Computed values

the insertion of B(OH) into H3Si-SiH3 by CCSD(T) (Psi4, jul-cc-pV(D+d)Z) -> energy of reaction -165.80 kJ mol⁻¹, singlet–triplet splitting of the attacking species 287.11 kJ mol⁻¹